DFT results

m-zirconium(IV) oxide, substitutional platinum on the zirconium site (Pt_Zr), net spin 0 μB at charge -2 and 1 μB at charge -3
functional: HSE06 + one-dimensional multiphonon theory
remark: one charge is never the lowest (negative U); other routes probably dominate; such values missed their lab check badly, and real capture can be far faster
σ_n (direct multiphonon, 300 K, q = -2): 8.2e-24 cm²
σ_n (direct multiphonon, 450 K, q = -2): 2.5e-22 cm²
direct multiphonon electron capture coefficient at room temperature for the defect in charge state -2: 5.5e-17 cm³/s
thermal activation energy of σ_n near 300 K, electron capture at q = -2: 0.24 eV